Formula	Case	Method	Remark	Ru-F separation at the saddle point (bond formed in the reaction) [angstrom]	Interatomic Ru-F distance in the activated complex (bond cleaved by the reaction) [angstrom]	Minimum possible magnitude of the TS imaginary frequency [cm⁻¹]
Ru(10-10) with 1.1 F per nm² on its terrace	etch step *RuF3 + *F → RuF4(g) (the Ru is an adatom, and takes F from the terrace), 0.92 nm² cell	r2SCAN+rVV10	r2SCAN+rVV10's magnetism here may be an artefact	2.47	2.44	191